hexagonal tantalum tungsten nitride Ta$_3$WN$_4$ (P-6m2, No. 187); DFT (r2SCAN); ΔE$_f$: -1.05 eV atom⁻¹